[HISS] beta-Si3N4, titanium in an interstitial position, overall spin moment 2 μB when the defect charge is 0, 1 μB when it is -1, metastable arrangement when it is 0 (remark: one charge is never the lowest (negative U); such values missed their lab check): relaxation energy (charge 0, from the geometry of charge -1) = 0.99 eV, Huang Rhys factor (charge 0, from the geometry of charge -1) = 26, effective phonon energy (charge 0, along the 0/-1 configuration coordinate) = 33 meV, relaxation energy (charge -1, from the geometry of charge 0) = 0.84 eV, Huang Rhys factor (charge -1, from the geometry of charge 0) = 20, effective phonon energy (charge -1, along the 0/-1 configuration coordinate) = 35 meV
[HISS] monoclinic HfO2 (P21/c), interstitial Co, net spin 0 μB at charge -1 and 1 μB at charge -2 (remark: a lower electronic state was found; one charge is never the lowest (negative U); from an extrapolated curve; such values missed their lab check): relaxation energy (charge -2, from the geometry of charge -1) = 1.14 eV
[DFT (r2SCAN)] α-quartz SiO2 (P3221), Y on Si's site, net spin 1 μB at charge 0 and 0 μB at charge -1 (remark: it has rearranged away from the named sites; such values missed their lab check): relaxation energy (charge 0, from the geometry of charge -1) = 0.54 eV, Huang Rhys factor (charge 0, from the geometry of charge -1) = 12, effective phonon energy (charge 0, along the 0/-1 configuration coordinate) = 23 meV, relaxation energy (charge -1, from the geometry of charge 0) = 0.62 eV, Huang Rhys factor (charge -1, from the geometry of charge 0) = 14, effective phonon energy (charge -1, along the 0/-1 configuration coordinate) = 26 meV